crystal & space group & functional & result \\
\hline
WMo3Se4S4 & P3m1 & r2SCAN+rVV10 shifted to the HSE06 gap & ordinary refractive index at 589 nm 4.87; refractive index along the c axis at 589 nm 3.35 \\
Rb3Cu2InF9 & C2/m & r2SCAN+U & mean Bader atomic volume of rubidium 23.0 Å³; mean Bader atomic volume of copper 10.3 Å³; mean Bader atomic volume of indium 10.9 Å³; mean Bader atomic volume of fluorine 14.0 Å³ \\
orthorhombic HfCu$_6$Al$_6$ & Immm, No. 71 & DFT-r2SCAN & width of the hyperbolic frequency range 0.00 eV; avg. Im ε$_{inter}$ for λ from 800 to 2500 nm 35 \\
hexagonal Fe & P6$_3$/mmc, No. 194 & DFT-r2SCAN & Fe 3d PDOS at E$_F$ (states/eV/Fe atom) 0.62 \\
cubic Na$_4$HF$_3$ & Pm$\bar{3}$m, No. 221 & DFT-r2SCAN & enthalpy of formation -2.3 eV per atom \\
Y2Co3 & Cmce & DFT-r2SCAN & zz component of the Y electric-field-gradient tensor in its principal axis system -3.04 ×10²¹ V/m²; asymmetry parameter η of the Y EFG tensor 0.20 \\
monoclinic LiPaBr$_6$ & C2, No. 5 & r2SCAN+rVV10 & enthalpy of formation -1.6 eV per atom \\
cubic CsNbN$_2$ & Fd$\bar{3}$m, No. 227 & r2SCAN shifted to the HSE06 gap & coefficient of direct absorption for 589 nm light 0.00 per μm; maximum theoretical PV efficiency for a 0.5-micrometer-thick absorber (direct absorption only) 10.7 % \\